Calculated properties

## AlGa4P4As in Imm2, no. 44, -0.8% biaxial strain in the (010) plane
optB86b-vdW results
theoretical E_g: 1.38 eV

## MgGe2S2Se in Immm, no. 71
mBEEF results
average electron effective mass: 0.20 mₑ